With Meep, on r2SCAN, we obtain for Zr2Co6B in Fm-3m a wire-grid polarizer extinction ratio at 365 nm of 33.3 dB and a transmission of the wire grid at 365 nm of 69 %.
With Meep, on r2SCAN, we obtain for Y₃IrGa₃ in No. 12 a wire-grid polarizer extinction ratio at 365 nm of 23.3 dB and a transmission of the wire grid at 365 nm of 65 %.
With Meep, on r2SCAN, we obtain for Ti₃N₂ in No. 167 a wire-grid polarizer extinction ratio at 365 nm of 24.6 dB and a transmission of the wire grid at 365 nm of 65 %.
With Meep, on r2SCAN, we obtain for ZrGe₂ in No. 63 a wire-grid polarizer extinction ratio at 365 nm of 38.1 dB and a transmission of the wire grid at 365 nm of 64 %.
With Meep, on r2SCAN, we obtain for Mn₃FeGe₂ in No. 72 a wire-grid polarizer extinction ratio at 365 nm of 24.4 dB and a transmission of the wire grid at 365 nm of 65 %.
Calculations on Fe₁₁Ti₅O₂₄ in No. 1 with Meep, on r2SCAN+U with the gap of HSE06 yield a wire-grid polarizer extinction ratio at 365 nm of 6.9 dB and a transmission of the wire grid at 365 nm of 84 %.
With Meep, on r2SCAN, we obtain for HoFeCo in No. 74 a wire-grid polarizer extinction ratio at 365 nm of 30.1 dB and a transmission of the wire grid at 365 nm of 67 %.
Calculations on Mn₃CoSi in No. 198 with Meep, on r2SCAN yield a wire-grid polarizer extinction ratio at 365 nm of 31.4 dB and a transmission of the wire grid at 365 nm of 66 %.
With Meep, on r2SCAN, we obtain for Ta₂V₃Si in No. 194 a wire-grid polarizer extinction ratio at 365 nm of 32.8 dB and a transmission of the wire grid at 365 nm of 66 %.
Calculations on Cu3Au-type Sc₃In with Meep, on r2SCAN yield a wire-grid polarizer extinction ratio at 365 nm of 21.9 dB and a transmission of the wire grid at 365 nm of 65 %.
Calculations on Ca₄RuO₆ in No. 167 with Meep, on r2SCAN with the gap of HSE06 yield a wire-grid polarizer extinction ratio at 365 nm of 2.4 dB and a transmission of the wire grid at 365 nm of 88 %.
Calculations on BaRh₂Si₂ in No. 14 with Meep, on r2SCAN yield a wire-grid polarizer extinction ratio at 365 nm of 19.6 dB and a transmission of the wire grid at 365 nm of 64 %.
Calculations on YHf₃N₄ in No. 194 with Meep, on r2SCAN yield a wire-grid polarizer extinction ratio at 365 nm of 5.1 dB and a transmission of the wire grid at 365 nm of 67 %.
With Meep, on r2SCAN+rVV10, we obtain for CaRhP in No. 62 a wire-grid polarizer extinction ratio at 365 nm of 21.7 dB and a transmission of the wire grid at 365 nm of 66 %.
Calculations on RbTlTe in No. 62 (gap: G0W0, wavelength: 365, period: 100, width: 30, height: 150) with Meep, on r2SCAN+U with the gap of G0W0@r2SCAN yield a wire-grid polarizer extinction ratio at 365 nm of 17.1 dB and a transmission of the wire grid at 365 nm of 73 %.
With Meep, on r2SCAN, we obtain for V₅Se₄ in No. 12 a wire-grid polarizer extinction ratio at 365 nm of 22.7 dB and a transmission of the wire grid at 365 nm of 67 %.
With Meep, on r2SCAN, we obtain for KBa2Nb3O9 in P-3m1 a wire-grid polarizer extinction ratio at 365 nm of 0.4 dB and a transmission of the wire grid at 365 nm of 95 %.
Calculations on BaMn₂As₂ in No. 139 with Meep, on r2SCAN with the gap of HSE06 yield a wire-grid polarizer extinction ratio at 365 nm of 29.9 dB and a transmission of the wire grid at 365 nm of 65 %.
Calculations on BaPdPtSb₂ in No. 139 with Meep, on r2SCAN yield a wire-grid polarizer extinction ratio at 365 nm of 20.2 dB and a transmission of the wire grid at 365 nm of 65 %.
Calculations on Fe₃P in No. 225 with Meep, on r2SCAN yield a wire-grid polarizer extinction ratio at 365 nm of 31.5 dB and a transmission of the wire grid at 365 nm of 66 %.
Calculations on HfZr₂Zn in No. 63 with Meep, on r2SCAN yield a wire-grid polarizer extinction ratio at 365 nm of 25.6 dB and a transmission of the wire grid at 365 nm of 66 %.
With Meep, on r2SCAN, we obtain for In₃Se₄ in No. 227 a wire-grid polarizer extinction ratio at 365 nm of 19.6 dB and a transmission of the wire grid at 365 nm of 71 %.
Calculations on zircon GdVO₄ with Meep, on r2SCAN+U with the gap of HSE06 yield a wire-grid polarizer extinction ratio at 365 nm of 0.0 dB and a transmission of the wire grid at 365 nm of 96 %.
With Meep, on r2SCAN, we obtain for Zr₄SiC₃ in No. 194 a wire-grid polarizer extinction ratio at 365 nm of 27.1 dB and a transmission of the wire grid at 365 nm of 65 %.